DFT results

Calculations on Y3NiSn5 intermetallic (P-62m, hexagonal) with r²SCAN yield a ρλ product along the least favorable axis of 25.1 ×10⁻¹⁶ Ω m². With r²SCAN, we obtain for Cu6AuZn intermetallic (P-6m2, hexagonal) a ρλ product along the least favorable axis of 9.08 ×10⁻¹⁶ Ω m². With r²SCAN, we obtain for V2Co3Ir3 intermetallic (Pmmm, orthorhombic) a ρλ product along the least favorable axis of 26.3 ×10⁻¹⁶ Ω m². With r²SCAN, we obtain for DyPd2Ge (Pnma) a ρλ product along the least favorable axis of 49.2 ×10⁻¹⁶ Ω m². Calculations on NdB4 (P4/mbm) with r²SCAN yield a ρλ product along the least favorable axis of 47.0 ×10⁻¹⁶ Ω m². With r²SCAN, we obtain for Ta4Nb3Mn intermetallic (P4/mmm, tetragonal) a ρλ product along the least favorable axis of 13.2 ×10⁻¹⁶ Ω m². Calculations on Sr3Sn5 intermetallic (Cmcm, orthorhombic) with r²SCAN yield a ρλ product along the least favorable axis of 46.7 ×10⁻¹⁶ Ω m². With r²SCAN, we obtain for MnPd6In5 intermetallic (Cmmm, orthorhombic) a ρλ product along the least favorable axis of 11.6 ×10⁻¹⁶ Ω m² and a transport spin polarization P_t of 18 %. Calculations on LaNi2 intermetallic (C2/m, monoclinic) with r²SCAN yield a ρλ product along the least favorable axis of 27.8 ×10⁻¹⁶ Ω m². Calculations on Sc2Zn3Ga4 intermetallic (Cmce, orthorhombic) with r²SCAN yield a ρλ product along the least favorable axis of 23.1 ×10⁻¹⁶ Ω m². Calculations on TiNiBi intermetallic (Pmma, orthorhombic) with r2SCAN+rVV10 yield a ρλ product along the least favorable axis of 102 ×10⁻¹⁶ Ω m². Calculations on the europium magnesium iridium oxide Eu2MgIrO6 (P21/c, monoclinic) with r²SCAN yield a ρλ product along the least favorable axis of 59.4 ×10⁻¹⁶ Ω m² and a transport spin polarization P_t of 100 %. Calculations on FePd6Cu5 (Cmmm) with r²SCAN yield a ρλ product along the least favorable axis of 17.8 ×10⁻¹⁶ Ω m² and a transport spin polarization P_t of 56 %. Calculations on Sc3Rh2Ga intermetallic (P4/mmm, tetragonal) with r²SCAN yield a ρλ product along the least favorable axis of 19.6 ×10⁻¹⁶ Ω m². Calculations on Ca3Pd8Pt intermetallic (R-3m, rhombohedral) with r²SCAN yield a ρλ product along the least favorable axis of 31.1 ×10⁻¹⁶ Ω m². Calculations on Co5Ru (Amm2) with r²SCAN yield a ρλ product along the least favorable axis of 11.3 ×10⁻¹⁶ Ω m² and a transport spin polarization P_t of 34 %. With r²SCAN, we obtain for CaAg6Ga6 intermetallic (Immm, orthorhombic) a ρλ product along the least favorable axis of 16.7 ×10⁻¹⁶ Ω m². With r²SCAN, we obtain for Hf2Rh4Pd2B (I4/mmm) a ρλ product along the least favorable axis of 24.8 ×10⁻¹⁶ Ω m². Calculations on Ho3Ir intermetallic (Pnma, orthorhombic) with r²SCAN yield a ρλ product along the least favorable axis of 31.7 ×10⁻¹⁶ Ω m². With r²SCAN, we obtain for ZrNi4Al3 (R-3m) a ρλ product along the least favorable axis of 12.0 ×10⁻¹⁶ Ω m². With r²SCAN, we obtain for Nb4Rh5Ga intermetallic (Pmmm, orthorhombic) a ρλ product along the least favorable axis of 18.7 ×10⁻¹⁶ Ω m². With r²SCAN, we obtain for Co3Ir2Pt2 intermetallic (C2/m, monoclinic) a ρλ product along the least favorable axis of 11.7 ×10⁻¹⁶ Ω m² and a transport spin polarization P_t of -23 %. With r²SCAN, we obtain for Ca2Mg3Al intermetallic (R-3m, rhombohedral) a ρλ product along the least favorable axis of 15.8 ×10⁻¹⁶ Ω m². With r²SCAN, we obtain for Ca5Al intermetallic (Cmmm, orthorhombic) a ρλ product along the least favorable axis of 38.7 ×10⁻¹⁶ Ω m². Calculations on the thulium nickel boride Tm2Ni3B6 (Cmmm, orthorhombic) with r²SCAN yield a ρλ product along the least favorable axis of 24.0 ×10⁻¹⁶ Ω m² and a transport spin polarization P_t of 7 %. Calculations on VCr3Ir4 (I4/mmm) with r²SCAN yield a ρλ product along the least favorable axis of 16.5 ×10⁻¹⁶ Ω m². Calculations on cementite-type CNi3 with r²SCAN yield a ρλ product along the least favorable axis of 18.3 ×10⁻¹⁶ Ω m². Calculations on RbAu3Tl4 (P4/mmm) with r²SCAN yield a ρλ product along the least favorable axis of 28.8 ×10⁻¹⁶ Ω m². Calculations on Y3Cu2Ge3 (Cmcm) with r²SCAN yield a ρλ product along the least favorable axis of 30.5 ×10⁻¹⁶ Ω m² and a transport spin polarization P_t of 27 %. Calculations on MgPd6Bi intermetallic (P4/mmm, tetragonal) with r²SCAN yield a ρλ product along the least favorable axis of 17.5 ×10⁻¹⁶ Ω m². With r²SCAN, we obtain for HfZrTiNi4As4 (Pm) a ρλ product along the least favorable axis of 124 ×10⁻¹⁶ Ω m². With r²SCAN, we obtain for WNiIr (Imm2) a ρλ product along the least favorable axis of 25.9 ×10⁻¹⁶ Ω m².